DFT results

We ran PET-OMAD-S (machine-learned potential) on In₅AlP₄Sb₂ (space group P3m1) and found that its volume is 27.3 Å³ per atom. We ran MACE-MPA-0 (machine-learned potential) on KAcCl4 (space group R-3m) and found that its volume is 33.2 Å³ per atom. We ran r²SCAN on Ca2W2N5 (space group C2/m) (on the lattice of Sr2W2N5) and found that its density of states within about 0.2 eV of the Fermi level is 0.211 states/eV per atom. When C₂F₆Hg₂O₆S₂ (space group P1̄) (at 1.5 GPa) is calculated with DD-RSH-CAM, the theoretical band gap is 6.68 eV. When Zr₂N₂Te (space group Immm) is calculated with GGA-PBEsol, the extinction coefficient at 193 nm is 1.618. As measured, CaO (phase not stated) has an electron mass of 0.5 m_e (700 K, Hall mobility). When rock-salt calcia (space group Fm3̄m) is calculated with GGA-PBEsol, the electron effective mass is 0.55 electron masses. When Ta₃AgAu₂Zn₆ (space group Cmmm) is calculated with optB86b-vdW, the theoretical band gap is 0.00 eV. When Co₇Ni₃ (space group C2/m) is calculated with GGA-PBEsol, the mean distance from the Co site to its 12 nearest neighbours is 2.449 Å.